Crystal & Symmetry & System & Method & Surface energy per unit area [J m⁻²] \\
\hline
cobalt vanadium nitride CoV$_{3}$N$_{4}$ & P6$_{3}$/mmc & (10-14) surface & r²SCAN & 2.7 \\